Calculations on the V_Al^× defect (site 1 of 2) in defect chalcopyrite cadmium thioaluminate [I-4] (35-atom cell) with DFT (PBEsol) yield a net spin moment of the cell of 0.999 μB and a largest spin moment on one atom of 0.123 μB.
With r2SCAN meta-GGA, we obtain for the (11-20) surface of indium gallium arsenide InGaAs2 [P3m1] (10.4 Å film) a mean distance to the nearest neighbour of 2.503 Å, a distance between the film's outermost nuclei of 9.143 Å and a shortest distance between two atoms of 2.388 Å.
Calculations on Fe8SnGeSi6 [R3] with PET-OMat-S (machine-learned potential) yield an elastic constant C44 of 105.3 GPa, a highest zone-centre vibration of the computed cell of 432.8 cm⁻¹ and an energy of mixing from Fe4GeSi3 and Fe4SnSi3 in the R3 structure of 6.841 meV/atom.
With DFT-LDA, we obtain for 3R-molybdenum disulphide [R3m] an electron effective mass of 0.60 electron masses. As measured, MoS2 (P63/mmc) has an electron mass of 0.85 m_e (approximate, electron-doped surface layer, density of order 1e13 cm-2, ARPES).
With r2SCAN meta-GGA, we obtain for the (0 0 1) surface of Ta-W compound TaW6 [C2/m] (14.0 Å film) (remark: doubtful: it includes the strain energy of another functional's geometry) a surface energy of 4.06 J/m².
With DFT-LDA, we obtain for a sheet of 1T-TiSe2 [P-3m1] (2 layers) a work function of 5.64 eV.
With vdW-DF-C09, we obtain for the (1 0 0) surface of tantalum tungsten silicide TaWSi4 [Cmmm] (6.9 Å film) a calculated band gap of 0.00 eV.
With r²SCAN+D3(BJ), we obtain for a 2D slab of MoSeTe [P21/m] (3 layers) a calculated band gap of 0.00 eV.
Calculations on Nb2Cd3Sb4 [P-43m] with LAK (remark: doubtful: it includes the strain energy of another functional's geometry) yield a formation energy of 0.20 eV per atom.
With AM05, we obtain for the strontium (3 1 1) surface [Im-3m] (5.1 Å film) (remark: doubtful: it includes the strain energy of another functional's geometry) a surface energy of 0.64 J/m².
Calculations on the Ag_Mg defect in Rb2Mg2SbBi [P4mm] (1 in 8) with DFT (PBE) yield a calculated widest gap near the Fermi level of 0.508 eV and a calculated gap between filled and empty levels of 0.000 eV.
With DFT (PBEsol), we obtain for the (0 0 1) surface of hafnium zirconium nitride HfZr2N3 [Immm] (14.4 Å film) a density of states within about 0.2 eV of the Fermi level of 0.370 states/eV per atom.
Calculations on the SiGe (11-20) surface [R-3m] (3.9 Å film, hydrogen-capped) with HSE06@PBE yield an ionization energy of 5.39 eV.
Calculations on a 2D slab of PbSiN2 [P3m1] (1 layer) with PBE+D3 (remark: doubtful) yield an electron affinity of 4.62 eV.
With SevenNet-0 (machine-learned potential), we obtain for a 2D slab of tin bismuth niobium oxide Sn2BiNbO6 [R3] (1 layer) (remark: doubtful: it includes the strain energy of another functional's geometry) a formation energy of -1.68 eV per atom.
With DFT (PBEsol), we obtain for Hf substituting for Mo in TaWMo2 [Fm-3m] (1 in 16) a substitution energy of 0.52 eV.
Calculations on alpha-tungsten(VI) oxide [P4/nmm] with r2SCAN meta-GGA yield a bulk modulus of 165 GPa. When WO3 (P21/c) is measured, the bulk modulus is 27 GPa.
Calculations on the zirconium titanate (1 0 0) surface [Pmma] (3.9 Å film) with r²SCAN0 yield an electron affinity of 3.18 eV.
Calculations on BaSrTe2O6 [Pm] with SevenNet-0+D3(BJ) (machine-learned potential) yield a highest zone-centre vibration of the computed cell of 715.1 cm⁻¹.
Calculations on MnFe2Pt4Ni5 [P4mm] with PET-OMat-S (machine-learned potential) yield a bulk modulus of 182 GPa.
Calculations on the C_As defect in aluminum arsenide (1 in 16) with DFT (PBE) yield a lattice constant a of 5.653 Å, a mean distance from the doped site to its 4 nearest neighbours of 2.010 Å and a change in volume per atom of -4.151 %.
Calculations on a 2D slab of palladium disulfide with DFT (PBEsol) yield an electron affinity of 4.28 eV.
With HSE06 hybrid DFT, we obtain for the (110) surface of zinc-blende HgSe [F-43m] (13.0 Å film) a calculated smallest direct gap of 0.964 eV. When bulk HgSe (F-43m) is measured, the band gap is 0.0 eV (zero-gap material).
With r2SCAN meta-GGA, we obtain for spinel CuCrTiS4 [Imma] a formation energy of -1.16 eV per atom.
Calculations on beta-tin nitride with HSE06 hybrid DFT yield a calculated band gap of 1.37 eV. In the lab, Sn3N4 (γ, spinel, Fd-3m) shows a band gap of 1.55 eV.
Calculations on cesium germanium tribromide [I4/mcm] with DFT (PBE) yield a formation energy of -1.20 eV per atom.
Calculations on the Cl_N defect (site 1 of 3) in hafnium zirconium nitride Hf3Zr2N5 [R-3m] (20% Cl) with DFT (PBEsol) yield a lattice constant a of 3.184 Å, a lattice constant c of 43.93 Å, a mean distance from the doped site to its 6 nearest neighbours of 2.828 Å and a change in volume per atom of 11.56 %.
Calculations on a 2D slab of Mg4I3Br5 with HSE06@PBE yield an ionization energy of 6.91 eV.
With DFT (PBE), we obtain for the (1 1 0) surface of lead germanide PbGe [F-43m] (11.4 Å film) a work function of 4.32 eV.
With RPBE, we obtain for a 2D slab of Zr2TeSe3 (remark: doubtful: it includes the strain energy of another functional's geometry) a formation energy of -1.19 eV per atom.
With DFT (PBEsol), we obtain for the Ag_Ni defect in Ni-Mg compound NiMg [Pm-3m] (1 in 16) a density of states within about 0.4 eV of the Fermi level of 0.493 states/eV per atom.
With r2SCAN meta-GGA, we obtain for ZrTi3N4 [Cmmm] a formation energy of -1.93 eV per atom.